Calculated properties

DFT (PBEsol) gives C2Ge3Si7 (Cm) a ΔEf of 0.5 eV/atom.
DFT-LDA gives NbBiCs₄Cl₁₂ (P3̄m1, #164) (remark: doubtful: it includes the strain energy of another functional's geometry) a ΔEf of -1.7 eV/atom.
DFT (PBEsol) predicts that InAuNiZr (P4mm, #99) (remark: doubtful: it includes the strain energy of another functional's geometry) has a ΔEf of -0.3 eV/atom.
PW91 predicts that VInCGe (R3m, #160) (remark: doubtful: it includes the strain energy of another functional's geometry) has a ΔEf of 0.6 eV/atom.